{"formula": "rutile MgF2", "sg": "P4_2/mnm, No. 136", "case": "Si_F", "xc": "HSE06", "nearest-neighbour distance dNN of Si (neighbour: Mg), charge -3 [Å]": 2.38, "magnitude of the Si displacement from its lattice site for defect charge -3 [Å]": 1.36}